Simulation summary

LaAlO₃ with an amorphous structure, reaction Al-O + CH3OH → Al-OCH3 + H-O of one molecule with one Al-O bond, at one 1.72 Å bond picked as typical, with the attacked Al bonded to 4 O, and the leaving O to 1 Al and 2 La at angles of 127° and 127° to the bond, in the product by r2SCAN+rVV10 (remark: a learned potential made the glass; other bonds change too; the molecule splits at another bond first; the attacked bond doesn't fully break) -> interatomic distance from the attacked Al center to the leaving-group O 1.90 Å, d(Al–O) between the attacked atom and the O from the molecule 1.89 Å, O(molecule)–H(transferred) distance 2.30 Å, r(leaving O···transferred H) 0.97 Å